DFT results

Crystal, Symmetry, Theory, Remark, Result
SrCaRu₂Ge₂, P4mm, DFT (r2SCAN), doubtful, resistivity ρ at 300 K 62.8 uOhm cm
Ga₄PAs₂Sb, Amm2, r2SCAN+rVV10, -, heat of formation -0.35 eV/atom